[r²SCAN+rVV10] bare Cu(111), reaction Ru(EtCp)2 → C14H17Ru* + H* (by C-H scission; Ru(EtCp)2 = bis(ethylcyclopentadienyl)ruthenium) at a full inhibitor layer of butyltrihydroxysilane (bound by Si(nBu)(OH)3 → SiC4H11O3* + ½ H2; 5.4 per nm²), less one molecule per cell,, 1.48 nm² cell (remark: an unconfirmed saddle; the inhibitors move aside, over an unknown barrier; the reference layer relaxed to a lower form): net Bader charge of the reacting Cu atom at the TS = 0.20 e, net Bader charge of the reacting C atom at the TS = -0.19 e, net Bader charge of the reacting H atom at the TS = -0.17 e